Computed values

PBEsol predicts that HfSiC2 in P63mc (on the lattice of TiSiC2) (remark: doubtful) has an ε(0) of 20.8.
PBE gives MgAl2O4 in R3m (-0.5% biaxial strain in the (0001) plane) an ε(0) of 8.8. When unstrained MgAl2O4 (Fd-3m) is measured, the static permittivity is 8.2.
PBEsol predicts that wurtzite zinc telluride in P6_3mc (remark: doubtful) has an ε(0) of 11.0. When ZnTe (cubic, F-43m) is measured, the static permittivity is 10.4 (300 K).
PBE gives MgZnF4 in Cmmm ([010], [001] shear strain component = +3%) an ε(0) of 6.6.